Relaxed structures from a DFT study of the Te vacancy at the Cd core of the 30° Shockley partial in CdTe (F-43m)

They can include metastable forms and reference structures, such as a clean host or a free molecule. Learned potentials proposed many of the starting structures, and made any amorphous part.

The defect in the dipole's cell (Cd288Te287, charge +2), relaxed in r2SCAN:
575
Lattice="24.8616 -22.7179 1.0841 23.4425 22.7179 -1.3517 0 0 18.5481" pbc="T T T"
Cd 33.184 11.885 -0.667
Te 30.522 10.897 -0.552
Cd 17.09 11.744 -0.553
Te 27.882 7.119 -0.457
Cd 22.472 8.011 -0.454
Cd 30.541 8.085 -0.531
Te 22.477 10.851 -0.49
Cd 25.147 11.819 -0.491
Te 17.132 14.61 -0.549
Te 25.174 14.652 -0.464
Cd 19.824 15.552 -0.473
Cd 27.853 15.623 -0.506
Cd 27.864 4.309 -0.365
Te 19.887 18.403 -0.39
Te 27.898 18.451 -0.42
Cd 22.585 19.376 -0.372
Cd 34.148 0.755 -0.175
Cd 17.435 0.373 -0.052
Cd 25.456 0.537 -0.144
Te 20.355 -4.257 0.132
Te 28.41 -4.24 0.082
Cd 23.002 -3.319 0.068
Te 33.918 -8.048 0.248
Te 36.672 -4.248 0.217
Cd 31.163 -4.079 0.197
Te 17.764 -8.041 0.347
Cd 36.621 -7.156 0.333
Cd 15.04 -3.247 0.348
Cd 12.42 -7.072 0.616
Cd 39.396 -3.405 0.613
Te 9.74 -8.027 0.732
Te 12.399 -4.28 0.693
Cd 7.138 -3.277 0.85
Te 39.638 -0.528 0.922
Te 47.592 -0.498 0.855
Cd 44.953 0.47 0.917
Te 7.233 -0.447 0.965
Cd 4.599 0.502 1.088
Te 4.869 3.335 1.327
Cd 7.593 4.247 1.339
Cd 39.948 4.378 1.314
Te 7.653 7.103 1.445
Te 39.923 7.174 1.405
Cd 37.32 0.739 1.631
Te 13.114 3.173 1.617
Te 37.23 3.494 1.616
Cd 10.372 7.959 1.556
Cd 34.546 8.145 1.629
Te 34.534 10.944 1.642
Cd 13.076 11.757 1.649
Te 15.76 7.029 1.736
Cd 15.767 4.162 1.782
Te 31.902 7.123 1.781
Cd 18.433 7.972 1.82
Te 18.445 10.828 1.773
Te 26.502 10.884 1.826
Cd 21.122 11.778 1.826
Cd 29.173 11.849 1.771
Te 21.159 14.624 1.847
Te 29.183 14.67 1.805
Te 21.248 3.299 1.932
Te 29.312 3.345 1.94
Cd 31.963 4.326 1.937
Te 23.851 7.092 1.874
Cd 26.506 8.061 1.862
Cd 23.841 15.589 1.859
Te 23.898 18.428 1.942
Cd 26.585 19.407 1.907
Cd 13.585 0.301 1.983
Cd 23.888 4.265 1.99
Te 26.805 -0.533 2.173
Te 34.896 -0.523 2.215
Cd 21.483 0.477 2.171
Te 18.861 -0.493 2.26
Cd 24.402 -18.446 2.441
Te 24.377 -4.267 2.39
Cd 27.039 -3.378 2.447
Te 21.71 -19.421 2.512
Te 24.469 -15.609 2.529
Cd 27.159 -14.668 2.504
Te 27.175 -11.818 2.53
Cd 29.862 -10.908 2.545
Te 21.776 -8.035 2.548
Te 29.856 -8.039 2.499
Cd 24.442 -7.11 2.5
Cd 35.268 -3.433 2.494
Cd 18.999 -3.314 2.457
Cd 19.176 -14.62 2.621
Te 35.249 -11.882 2.627
Cd 21.819 -10.865 2.572
Cd 32.574 -7.246 2.611
Te 16.368 -4.291 2.63
Te 32.569 -4.344 2.572
Te 19.142 -11.805 2.667
Te 37.959 -8.076 2.668
Cd 16.419 -7.098 2.673
Cd 13.777 -10.846 2.847
Cd 29.184 0.705 2.75
Te 13.754 -8.042 2.915
Cd 40.663 -7.182 2.854
Te 40.72 -4.31 2.938
Cd 43.437 -3.375 3.019
Cd 11.123 -3.279 3.039
Cd 8.414 -7.068 3.059
Te 8.44 -4.254 3.149
Te 43.616 -0.526 3.231
Te 11.185 -0.476 3.33
Cd 8.576 0.534 3.266
Cd 41.024 0.517 3.252
Te 3.267 -0.472 3.399
Cd 0.623 0.482 3.451
Te 41.175 3.32 3.617
Te 8.946 3.343 3.665
Cd 38.601 8.129 3.739
Cd 11.715 4.166 3.866
Te 11.7 7.036 3.899
Te 35.909 7.22 3.934
Cd 35.898 4.436 3.97
Te 14.411 10.816 3.981
Cd 33.184 11.886 3.971
Te 17.203 3.275 4.145
Cd 14.395 7.937 4.051
Cd 30.545 8.084 4.109
Te 22.478 10.857 4.148
Te 30.523 10.898 4.082
Cd 17.094 11.751 4.09
Cd 25.15 11.819 4.148
Te 17.133 14.614 4.094
Cd 27.853 15.624 4.131
Te 33.311 3.344 4.221
Cd 19.859 4.223 4.244
Te 19.812 7.067 4.151
Te 27.885 7.119 4.175
Cd 22.477 8.019 4.191
Te 25.175 14.651 4.173
Cd 19.826 15.552 4.168
Te 27.899 18.452 4.214
Te 25.302 3.291 4.287
Cd 27.924 4.313 4.283
Te 19.889 18.403 4.253
Cd 22.586 19.376 4.269
Te 14.898 -0.51 4.494
Te 22.837 -0.496 4.504
Te 30.92 -0.541 4.533
Cd 25.456 0.463 4.514
Cd 33.515 0.565 4.525
Cd 17.512 0.467 4.584
Cd 28.408 -18.449 4.735
Te 28.406 -4.301 4.747
Cd 23.007 -3.325 4.711
Te 25.708 -19.403 4.755
Cd 20.43 -18.433 4.837
Te 28.487 -15.602 4.82
Cd 25.826 -10.893 4.85
Te 25.801 -8.047 4.816
Cd 28.482 -7.166 4.825
Te 20.362 -4.27 4.774
Cd 31.06 -3.414 4.817
Te 20.467 -15.609 4.932
Cd 23.152 -14.656 4.853
Cd 31.188 -14.689 4.852
Te 23.147 -11.821 4.887
Te 31.212 -11.828 4.867
Te 33.946 -8.097 4.928
Cd 20.426 -7.094 4.873
Te 36.645 -4.227 4.864
Cd 15.024 -3.284 4.948
Cd 33.924 -10.979 4.961
Cd 17.806 -10.859 4.995
Te 17.767 -8.047 4.987
Cd 36.624 -7.128 4.973
Te 15.123 -11.785 5.154
Cd 12.422 -7.081 5.251
Cd 39.366 -3.391 5.252
Te 9.74 -8.025 5.369
Te 12.394 -4.28 5.352
Cd 7.141 -3.282 5.479
Te 39.604 -0.512 5.545
Te 47.593 -0.499 5.497
Te 7.249 -0.45 5.59
Cd 44.956 0.47 5.563
Cd 4.613 0.502 5.724
Cd 12.488 0.295 5.829
Te 4.879 3.334 5.964
Cd 7.608 4.24 5.997
Cd 39.972 4.385 5.962
Te 39.933 7.181 6.042
Te 7.658 7.097 6.09
Cd 37.258 0.762 6.2
Te 13.03 3.161 6.184
Cd 10.383 7.932 6.245
Te 37.264 3.513 6.277
Cd 34.544 8.146 6.263
Te 34.535 10.947 6.277
Cd 13.072 11.77 6.287
Cd 15.733 4.066 6.44
Te 15.736 6.963 6.377
Te 31.901 7.131 6.421
Te 18.436 10.808 6.412
Cd 29.172 11.847 6.406
Te 29.181 14.668 6.441
Cd 31.919 4.325 6.523
Te 23.859 7.081 6.505
Cd 18.4 7.945 6.458
Cd 26.514 8.052 6.5
Te 26.504 10.878 6.462
Cd 21.112 11.767 6.466
Te 21.157 14.616 6.485
Cd 23.838 15.587 6.494
Cd 26.59 19.404 6.545
Te 21.268 3.298 6.571
Te 29.306 3.288 6.577
Cd 23.919 4.248 6.598
Te 23.901 18.426 6.58
Te 26.873 -0.492 6.817
Te 34.885 -0.508 6.82
Cd 21.495 0.473 6.818
Cd 29.515 0.469 6.841
Te 18.872 -0.485 6.894
Te 24.372 -4.265 7.034
Cd 27.022 -3.325 7.048
Te 21.709 -19.42 7.147
Cd 24.4 -18.447 7.078
Cd 27.157 -14.668 7.14
Te 29.856 -8.052 7.147
Cd 24.447 -7.104 7.133
Te 32.51 -4.283 7.109
Cd 35.202 -3.385 7.138
Cd 18.983 -3.311 7.076
Te 24.468 -15.61 7.165
Te 27.175 -11.821 7.165
Cd 21.822 -10.861 7.212
Cd 29.863 -10.912 7.184
Te 21.78 -8.033 7.189
Cd 32.542 -7.16 7.206
Cd 19.183 -14.615 7.261
Te 35.257 -11.904 7.291
Te 19.146 -11.801 7.307
Te 37.958 -8.066 7.307
Cd 16.42 -7.081 7.303
Te 16.354 -4.278 7.262
Cd 13.777 -10.84 7.484
Cd 40.658 -7.17 7.493
Te 13.757 -8.037 7.554
Te 40.71 -4.299 7.569
Cd 8.41 -7.069 7.698
Cd 43.429 -3.37 7.655
Cd 11.084 -3.215 7.67
Te 8.426 -4.258 7.788
Te 43.599 -0.522 7.865
Cd 8.643 0.426 7.905
Cd 40.999 0.515 7.873
Te 3.274 -0.473 8.032
Cd 0.63 0.482 8.088
Te 11.233 -0.486 8.162
Te 8.927 3.28 8.314
Te 41.191 3.316 8.261
Cd 38.601 8.13 8.373
Cd 11.699 4.018 8.525
Cd 35.862 4.437 8.597
Te 11.711 6.937 8.556
Te 35.909 7.223 8.569
Te 14.407 10.807 8.612
Cd 33.184 11.885 8.605
Cd 14.377 7.928 8.674
Cd 30.535 8.09 8.737
Te 30.521 10.903 8.719
Cd 17.089 11.746 8.723
Te 17.132 14.611 8.727
Te 17.195 3.224 8.787
Te 33.292 3.323 8.818
Te 19.809 7.056 8.779
Te 27.888 7.095 8.805
Cd 22.476 8.006 8.815
Te 22.479 10.847 8.781
Cd 25.146 11.823 8.776
Te 25.175 14.654 8.808
Cd 19.824 15.553 8.802
Cd 27.855 15.623 8.767
Te 25.3 3.3 8.924
Cd 19.837 4.209 8.863
Cd 27.939 4.271 8.888
Te 19.887 18.404 8.886
Te 27.9 18.451 8.854
Cd 22.585 19.376 8.904
Te 14.856 -0.56 8.96
Te 22.867 -0.484 9.14
Te 30.902 -0.526 9.127
Cd 25.503 0.477 9.126
Cd 33.507 0.525 9.125
Cd 17.434 0.372 9.221
Te 28.425 -4.275 9.348
Cd 22.994 -3.316 9.341
Te 25.708 -19.402 9.391
Cd 28.408 -18.449 9.368
Te 25.806 -8.043 9.45
Te 20.348 -4.256 9.406
Cd 31.097 -3.374 9.406
Cd 20.441 -18.434 9.479
Te 28.484 -15.603 9.456
Cd 23.157 -14.654 9.491
Cd 31.183 -14.685 9.486
Te 23.154 -11.82 9.524
Te 31.214 -11.826 9.505
Cd 25.833 -10.888 9.485
Te 33.923 -8.05 9.53
Cd 20.424 -7.081 9.507
Cd 28.478 -7.13 9.453
Te 36.629 -4.217 9.486
Te 20.473 -15.608 9.57
Cd 17.805 -10.85 9.631
Cd 33.911 -10.927 9.583
Te 17.765 -8.037 9.621
Cd 36.611 -7.114 9.605
Cd 15.042 -3.247 9.623
Te 15.124 -11.783 9.79
Cd 12.42 -7.071 9.889
Cd 39.348 -3.39 9.883
Te 9.741 -8.026 10.005
Te 12.4 -4.279 9.967
Cd 7.139 -3.277 10.124
Te 47.592 -0.498 10.131
Te 39.599 -0.511 10.18
Te 7.234 -0.447 10.241
Cd 44.952 0.469 10.192
Cd 4.601 0.502 10.364
Te 4.87 3.335 10.603
Cd 7.593 4.248 10.614
Cd 39.971 4.386 10.591
Te 7.653 7.105 10.722
Te 39.933 7.182 10.677
Cd 37.255 0.766 10.836
Cd 10.372 7.961 10.832
Te 13.115 3.172 10.892
Te 37.26 3.517 10.896
Cd 34.547 8.151 10.892
Te 34.536 10.952 10.915
Cd 13.075 11.767 10.919
Te 15.762 7.028 11.009
Te 31.903 7.139 11.049
Te 18.447 10.829 11.046
Cd 29.174 11.853 11.042
Cd 15.768 4.162 11.053
Cd 31.916 4.334 11.093
Te 23.854 7.085 11.139
Cd 18.435 7.972 11.091
Cd 26.504 8.07 11.098
Te 26.502 10.893 11.091
Cd 21.125 11.777 11.097
Te 21.161 14.624 11.12
Te 29.185 14.674 11.079
Cd 23.843 15.589 11.132
Te 21.256 3.302 11.2
Te 29.304 3.305 11.219
Cd 23.907 4.252 11.22
Te 23.901 18.428 11.215
Cd 26.588 19.407 11.181
Cd 13.587 0.301 11.259
Cd 21.483 0.478 11.427
Cd 29.51 0.481 11.373
Te 18.861 -0.491 11.532
Te 26.873 -0.485 11.462
Te 34.884 -0.509 11.456
Cd 27.022 -3.322 11.624
Cd 24.403 -18.446 11.718
Te 24.373 -4.263 11.661
Te 32.505 -4.274 11.737
Cd 19.001 -3.313 11.733
Te 21.713 -19.421 11.791
Te 24.47 -15.609 11.804
Cd 27.159 -14.667 11.778
Te 27.176 -11.82 11.804
Cd 21.823 -10.86 11.844
Cd 29.864 -10.909 11.818
Te 21.781 -8.032 11.821
Te 29.856 -8.048 11.773
Cd 32.541 -7.153 11.833
Cd 24.448 -7.102 11.761
Cd 35.2 -3.385 11.765
Cd 19.183 -14.614 11.895
Te 35.251 -11.88 11.903
Te 19.147 -11.799 11.94
Te 37.957 -8.067 11.932
Cd 16.422 -7.094 11.947
Te 16.37 -4.288 11.907
Cd 13.779 -10.841 12.12
Cd 40.658 -7.171 12.124
Te 13.756 -8.037 12.19
Te 40.709 -4.3 12.196
Cd 8.416 -7.066 12.332
Cd 43.428 -3.371 12.289
Cd 11.125 -3.278 12.313
Te 8.442 -4.253 12.424
Te 43.601 -0.522 12.5
Cd 8.577 0.535 12.54
Cd 41.002 0.515 12.497
Te 11.186 -0.475 12.606
Te 3.268 -0.471 12.675
Cd 0.624 0.483 12.726
Te 8.947 3.344 12.939
Te 41.177 3.315 12.899
Cd 38.604 8.133 13.006
Cd 11.716 4.168 13.14
Cd 35.898 4.447 13.222
Te 11.702 7.038 13.174
Te 35.91 7.231 13.203
Te 14.413 10.818 13.25
Cd 33.188 11.892 13.242
Cd 14.397 7.939 13.323
Te 17.204 3.276 13.416
Te 33.305 3.354 13.412
Te 19.815 7.069 13.423
Te 27.876 7.162 13.428
Cd 30.548 8.095 13.367
Te 22.481 10.858 13.42
Te 30.526 10.909 13.357
Cd 17.096 11.753 13.361
Cd 25.153 11.819 13.418
Te 17.133 14.616 13.361
Te 25.177 14.652 13.447
Cd 19.826 15.553 13.439
Cd 27.855 15.625 13.405
Cd 19.86 4.225 13.505
Cd 27.898 4.361 13.462
Cd 22.481 8.021 13.45
Te 19.889 18.405 13.52
Te 27.9 18.453 13.489
Cd 22.587 19.376 13.54
Te 25.294 3.304 13.554
Te 30.905 -0.526 13.72
Cd 25.448 0.474 13.733
Cd 33.499 0.577 13.708
Te 14.9 -0.508 13.771
Te 22.834 -0.493 13.766
Te 28.407 -4.295 13.95
Cd 17.514 0.469 13.856
Te 25.71 -19.402 14.031
Cd 28.41 -18.446 14.01
Cd 31.057 -3.395 14.006
Cd 23.014 -3.323 13.976
Cd 20.43 -18.434 14.115
Te 28.489 -15.599 14.095
Cd 23.153 -14.654 14.127
Cd 31.19 -14.683 14.128
Te 31.212 -11.821 14.145
Cd 25.827 -10.89 14.119
Te 33.932 -8.067 14.149
Te 25.801 -8.043 14.086
Cd 28.48 -7.159 14.082
Cd 20.429 -7.091 14.142
Te 20.367 -4.267 14.051
Te 36.634 -4.226 14.113
Te 20.468 -15.609 14.207
Te 23.149 -11.819 14.161
Cd 33.919 -10.953 14.222
Cd 36.619 -7.126 14.235
Cd 15.026 -3.282 14.224
Cd 17.809 -10.857 14.268
Te 17.77 -8.044 14.261
Te 15.127 -11.782 14.427
Cd 12.425 -7.078 14.526
Cd 39.356 -3.402 14.515
Te 9.742 -8.019 14.644
Te 12.397 -4.277 14.628
Cd 7.142 -3.281 14.753
Te 39.614 -0.521 14.814
Te 47.587 -0.498 14.769
Cd 44.948 0.47 14.829
Te 7.25 -0.449 14.865
Cd 4.614 0.503 14.998
Cd 12.489 0.296 15.104
Te 4.881 3.335 15.239
Cd 39.952 4.378 15.232
Cd 7.609 4.243 15.271
Te 39.925 7.175 15.314
Cd 29.132 0.762 15.409
Cd 37.265 0.756 15.415
Te 7.659 7.1 15.364
Te 13.032 3.162 15.458
Te 37.231 3.503 15.548
Cd 10.382 7.941 15.515
Cd 34.556 8.157 15.531
Te 15.739 6.965 15.65
Te 34.538 10.955 15.553
Cd 13.073 11.765 15.556
Cd 15.736 4.068 15.712
Cd 31.962 4.348 15.675
Te 31.908 7.147 15.693
Cd 18.402 7.947 15.73
Te 18.437 10.809 15.684
Te 26.504 10.885 15.739
Cd 21.114 11.767 15.737
Cd 29.174 11.849 15.681
Te 29.181 14.669 15.718
Te 21.257 3.3 15.843
Te 29.281 3.469 15.832
Cd 23.894 4.272 15.837
Te 23.856 7.098 15.778
Cd 26.512 8.061 15.764
Te 21.157 14.616 15.757
Cd 23.839 15.585 15.769
Cd 26.589 19.404 15.818
Te 23.901 18.425 15.852
Te 34.884 -0.553 16.026
Te 26.806 -0.51 16.103
Cd 21.495 0.475 16.078
Cd 27.052 -3.364 16.234
Te 18.873 -0.484 16.168
Te 24.389 -4.257 16.31
Te 32.529 -4.262 16.337
Te 21.71 -19.42 16.425
Cd 24.4 -18.444 16.353
Te 24.469 -15.607 16.44
Cd 27.158 -14.662 16.413
Te 27.177 -11.813 16.438
Te 29.857 -8.028 16.42
Cd 32.56 -7.178 16.442
Cd 24.446 -7.102 16.398
Cd 35.261 -3.443 16.433
Cd 18.985 -3.31 16.35
Cd 19.178 -14.619 16.534
Cd 21.822 -10.861 16.484
Cd 29.864 -10.898 16.458
Te 21.781 -8.031 16.463
Te 16.357 -4.277 16.538
Te 35.252 -11.892 16.552
Te 19.145 -11.804 16.581
Te 37.957 -8.069 16.569
Cd 16.422 -7.08 16.577
Cd 13.782 -10.838 16.757
Te 13.759 -8.035 16.829
Cd 40.66 -7.176 16.763
Te 40.717 -4.303 16.829
Cd 43.436 -3.371 16.924
Cd 11.084 -3.214 16.944
Cd 8.411 -7.068 16.973
Te 8.427 -4.257 17.063
Te 43.598 -0.521 17.138
Cd 40.999 0.518 17.14
Cd 8.644 0.426 17.18
Te 3.272 -0.473 17.304
Te 11.234 -0.485 17.437
Cd 0.628 0.482 17.358
Te 41.177 3.316 17.532
Te 8.928 3.281 17.587
Cd 38.596 8.119 17.646
Cd 11.7 4.022 17.798
Te 11.711 6.941 17.825
Te 35.896 7.207 17.845
Cd 35.822 4.425 17.865
Cd 14.378 7.927 17.947
Te 14.406 10.807 17.884
Te 17.193 3.225 18.062
Te 33.205 3.326 18.091
Cd 19.833 4.212 18.14
Te 19.808 7.058 18.055
Te 14.858 -0.56 18.234
Te 25.253 3.333 18.2
Te 22.854 -0.487 18.416
Cd 28.409 -18.448 18.641
Te 25.709 -19.402 18.665
Te 28.484 -15.6 18.729
Te 25.798 -8.039 18.725
Cd 28.462 -7.136 18.728
Cd 20.433 -18.434 18.751
Te 20.469 -15.609 18.843
Cd 23.154 -14.654 18.764
Cd 31.182 -14.681 18.759
Te 23.153 -11.818 18.798
Te 31.212 -11.819 18.778
Cd 25.833 -10.891 18.759
Cd 20.422 -7.083 18.781
Cd 17.801 -10.856 18.905
Cd 33.912 -10.932 18.851
Te 15.12 -11.793 19.063
